Calculated properties

At the HSE06 level, K2CaMgSb2 [P-4m2] shows a calculated E_gap of 1.98 eV. According to r2SCAN, RaY2Si2S8 [Cc] has a calculated E_gap of 3.19 eV.